- Ba4Zr3SnO12 (No. 123), neutral Zr vacancy (site 1 of 2), 40-atom cell, chemical potentials of the pure elements: LDA (remark: doubtful: it includes the strain energy of another functional's geometry) formation energy E_f 17.44 eV
- Ga2SbAs (No. 156), neutral As vacancy (site 1 of 3), 36-atom cell, chemical potentials of the pure elements: WC (remark: doubtful: it includes the strain energy of another functional's geometry) formation energy E_f 3.04 eV
- TiTaAl2 (No. 47), neutral Al on the Ta site, 32-atom cell, chemical potentials of the pure elements: PBEsol formation energy E_f -0.24 eV
- disodium tetrasulfide (NaS2) (No. 122), neutral Na vacancy (6-fold site), sodium-rich, 24 atoms/cell: PBEsol+D3(BJ) (remark: doubtful: it includes the strain energy of another functional's geometry) formation energy E_f 3.07 eV
- TiPt3SSe7 (Pm), neutral Se vacancy (site 1 of 7), 24-atom cell, from the pure elements: rev-vdW-DF2 (remark: doubtful: it includes the strain energy of another functional's geometry) formation energy E_f 1.62 eV
- BGSe (BaGa4Se7) (No. 7), neutral Li interstitial defect, 24-atom cell, chemical potentials of the pure elements: MACE-MPA-0 (machine-learned potential) formation energy E_f -1.48 eV
- Ge4S2TeSe (No. 6), neutral Ge on the Se site, 32-atom cell, chemical potentials of the pure elements: rVV10 formation energy E_f 2.08 eV
- Mo2S3Se (No. 156), neutral Se on the Mo site (next to 3 S and 3 Se), 24-atom cell, chemical potentials of the pure elements: r2SCAN+D3(BJ)-ATM formation energy E_f 6.33 eV
- Ge5SiN8 (I-4), neutral N vacancy (next to 2 Ge and 1 Si), 28-atom cell, from the pure elements: r2SCAN formation energy E_f 3.66 eV
- TiNbAlC (No. 187), neutral C on the Al site (next to 6 Al and 6 Ti), biaxially strained by +0.5% in the (0001) plane, supercell of 32 atoms, pure-element chemical potentials: PBEsol formation energy E_f 3.54 eV
- Y2Sc2Si3 (No. 187), neutral Y vacancy (3-fold site), 28-atom cell, chemical potentials of the pure elements: LDA (remark: doubtful: it includes the strain energy of another functional's geometry) formation energy E_f 3.83 eV
- In3Al3As2Sb4 (No. 156), neutral Al vacancy (site 2 of 3), 48-atom cell, chemical potentials of the pure elements: r2SCAN formation energy E_f 2.99 eV
- ZrSnTe4 (P2/m), neutral Sn-on-Te antisite (next to 2 Sn and 1 Zr), 24-atom cell, from the pure elements: r2SCAN (remark: doubtful: it includes the strain energy of another functional's geometry) formation energy E_f 0.66 eV
- GeSi2O6 (C2), neutral Ge vacancy, 36-atom cell, from the pure elements: PBEsol formation energy E_f 12.85 eV
- Nb2AsP (No. 44), neutral Nb vacancy (next to 2 As and 4 P), 36-atom cell, chemical potentials of the pure elements: PET-OMat-S (machine-learned potential) formation energy E_f 3.19 eV
- Ta2NbN3 (No. 190), neutral native N interstitial, 36-atom cell, chemical potentials of the pure elements: PBEsol formation energy E_f 0.79 eV